Computed values

Pb10O4(BO3)3I3 (Cc)
functional: DFT-r2SCAN
oxygen 2p occupation number per atom: 4.9
occupied O 2p band center relative to the valence band maximum: -2.86 eV
iodine 5p occupation number per atom: 5.4
occupied I 5p band center relative to the valence band maximum: -1.05 eV

Ni9Ge2Sb (P4/mmm)
functional: DFT-r2SCAN
DOS at the Fermi level: 0.32 per eV per atom

Suzuki-phase Na6MnBr8
functional: r2SCAN+U+rVV10
average Bader charge of Na: 0.87 e
average Bader charge of Mn: 1.36 e
average Bader charge of Br: -0.82 e

Ba3TiAs3 (Cmce)
functional: r2SCAN+rVV10
volume magnetization μ0M: 0.047 T
spin polarisation P(EF): 43 %

Sc4Ru3Au (P4/mmm)
functional: DFT-r2SCAN
CIE L*: 73
a* coordinate in CIELAB color space: 6
b*: 7
C*: 9

CaCo4As12 (Im-3)
functional: DFT-r2SCAN
m(Ca): 0.04 Bohr magnetons
m(Co): 0.48 Bohr magnetons

NbW2Si6 (C222)
functional: DFT-r2SCAN
K0: 218 GPa

Ca2Ir2In3Al (Cm)
functional: DFT-r2SCAN
width of the hyperbolic region: 0.00 eV
mean ε2 over 800–2500 nm (interband only, no Drude term): 28